| Crystal | Symmetry | Case | Theory | Remark | Result | experiment |
|---|---|---|---|---|---|---|
| NaAl3 | Cmcm | - | DFT (r2SCAN) | - | average volume per atom 20.3 Å3/atom | - |
| Na2Mo6Se3S3 | #147 | - | r2SCAN+rVV10 | - | shear modulus 24 GPa; elastic modulus (E) 62 GPa | - |
| Ca8Mn15CoP16 | #1 | - | DFT (r2SCAN) | - | shear modulus 46 GPa; elastic modulus (E) 112 GPa | - |
| chalcopyrite Ga2SbAs | - | - | r2SCAN+rVV10 | - | volumetric mass density 5.51 g/cm^3; decomposition energy ΔEd (compound minus competing phases) 17 meV per atom; energy of cohesion 3.29 eV per atom | - |
| Cd7Sb2Te4 | #15 | (10-6) surface plane | r2SCAN+rVV10 | perhaps lowered by a distortion | E_surf 0.39 J/m2 | - |
| Pr3AsO6 | #4 | - | DFT (r2SCAN) | - | formation energy from the elements -3.05 eV per atom | - |
| TiGe2O6 | #15 | - | DFT (r2SCAN) | - | formation energy from the elements -2.24 eV per atom | - |
| GeIrSe | #14 | - | DFT (r2SCAN) | - | B0 145 GPa | - |
| MgTe | F-43m | interstitial H | r2SCAN, against HSE06's band edges | - | donor ionization energy 1.79 eV; acceptor transition level relative to the valence band maximum 1.49 eV; energy separation between the deepest defect level and the nearest band edge 1.49 eV; formation energy of H_i⁺ at the VBM 0.67 eV | - |
| Sr8Hf3Ge5O24 | #221 | (210) surface plane | DFT (r2SCAN) | - | E_surf 1.48 J/m2 | - |
| Ca3Mo2Si3O12 | Ia-3d | - | r2SCAN+U | - | formation energy from the elements -3.04 eV per atom | - |
| MgVO2 | #141 | (100) surface plane, on: cation, u: V 3 | r2SCAN+U with 3 eV on V | - | CO adsorption energy at a metal or metalloid cation site -0.86 eV; H2O adsorption energy at a metal or metalloid cation site -0.64 eV; E_ads(CO) − E_ads(H2O) on a metal or metalloid ion -0.22 eV | - |
| double perovskite barium indium niobate | - | (100) surface plane | DFT (r2SCAN) | - | E_surf 1.15 J/m2 | - |
| VGaGe | #43 | - | r2SCAN+rVV10 | - | average volume per atom 14.5 Å3/atom | - |
| Sr2BeSiH2 | #194 | - | r2SCAN+rVV10 | - | shear modulus 37 GPa; elastic modulus (E) 89 GPa | - |
| ScIn3O6 | #206 | - | hybrid DFT (HSE06) | - | calculated band gap Eg 3.50 eV | - |
| MgTaNbO6 | #113 | - | DFT (r2SCAN) | - | average volume per atom 11.4 Å3/atom | - |
| Er6Pd2Pt | #189 | hydrogen interstitial | BEEF-vdW | 4f moments left out | binding energy of a single interstitial H atom 0.51 eV; excess volume of the cell with one added H atom over the pristine cell 2.0 Å^3; total magnetic moment of the cell with one extra H atom relative to the pristine cell 0.00 μ_B | - |
| cesium metaborate (CsBO2) | #167 | - | r2SCAN+rVV10 | - | formation energy from the elements -2.47 eV per atom | formation enthalpy = -972 kJ/mol (298 K) |
| anti-Ruddlesden-Popper Sr4Sb2O | - | - | DFT (r2SCAN) | - | volumetric mass density 4.72 g/cm^3; decomposition energy ΔEd (compound minus competing phases) -72 meV per atom; energy of cohesion 3.98 eV per atom | - |
| K2TiSi3O9 | #176 | - | hybrid DFT (HSE06) | - | magnetic moment per atom 0.00 μB/atom | - |
| ThHf2N4 | #62 | - | DFT (r2SCAN) | - | volumetric mass density 11.59 g/cm^3; decomposition energy ΔEd (compound minus competing phases) 31 meV per atom; energy of cohesion 7.30 eV per atom | - |
| Zr5As3O | #193 | - | DFT (PBEsol) | - | shear modulus 80 GPa; elastic modulus (E) 205 GPa | - |
| InSiAsO6 | #163 | - | hybrid DFT (HSE06) | - | calculated smallest direct band-gap energy Eg,dir 4.87 eV; calculated band gap including spin-orbit coupling 4.66 eV | - |
| Zr2Fe3Ni | R-3m | (11-26) surface | DFT (r2SCAN) | - | WF 3.67 eV | - |
| Hf15Ti4C16As4 | #166 | (0001) surface plane | r2SCAN+rVV10 | - | E_surf 0.21 J/m2 | - |
| aluminum vanadate (AlVO4) | #63 | - | hybrid DFT (HSE06) | - | calculated smallest direct band-gap energy Eg,dir 4.75 eV | - |
| Sc2CoGa | #225 | (331) surface plane | DFT (r2SCAN) | - | E_surf 1.69 J/m2 | - |
| Fe6CoAl | #123 | - | DFT (r2SCAN) | - | shear modulus 91 GPa; elastic modulus (E) 232 GPa | - |
| bismuth tungstate (Bi2WO6) | #13 | - | DFT (r2SCAN) | - | magnetic moment per atom 0.00 μB/atom | - |
| TiW2O6 | #136 | (110) surface plane | DFT (r2SCAN) | - | E_surf 1.15 J/m2 | - |
| MgPdHg2 | #139 | - | DFT (r2SCAN) | - | calculated band gap Eg 0.00 eV | - |